Simulation summary

We ran hybrid DFT (HSE06) on an As-for-N substitution (AsN) in zinc-blende boron nitride and found that its distance from the As atom to its nearest neighbour, B (charge +2) is 1.82 Å, its displacement of the As atom from the lattice site (charge +2) is 0.09 Å, its distance from the As atom to its nearest neighbour, B (charge +1) is 1.82 Å and its displacement of the As atom from the lattice site (charge +1) is 0.05 Å.

When As at an interstitial site (As<sub>i</sub>) in boron carbide in Cm is calculated with DFT (r2SCAN) (remark: the guest may have taken a host atom's site), the distance from the As atom to its nearest neighbour, B (charge +3) is 1.87 Å, the distance from the As atom to its nearest neighbour, B (charge +2) is 1.85 Å and the distance from the As atom to its nearest neighbour, B (charge +1) is 1.86 Å.

We ran hybrid DFT (HSE06) on As at an interstitial site (As<sub>i</sub>) in zinc-blende boron phosphide and found that its distance from the As atom to its nearest neighbour, B (charge +1) is 1.91 Å, its distance from the As atom to its nearest neighbour, B (charge 0) is 1.91 Å and its distance from the As atom to its nearest neighbour, B (charge -1) is 1.92 Å.